Formula	Case	Functional	Si–O(leaving group) distance [angstrom]
first intermediate in the aqueous cleavage of the Si-O bond of SiH3-OSiH3 (a cluster model of hydrogen silsesquioxane) by acid hydrolysis with H3O⁺	3 further explicit waters, etchant at 1 mol/L, associative path; at this point: adduct	B3LYP-D4/C-PCM	1.732